Computed values

Within rev-vdW-DF2, fluorine adatom on a clean silver (111) surface (coverage 0.87 per nm²) is found to have a closest bonding distance of adsorbate F to surface Ag of 2.32 Å.